r2SCAN+U gives As$_{2}$BaFeO$_{8}$ in #12 (remark: without LO-TO splitting) a top optical phonon of 888 cm⁻¹.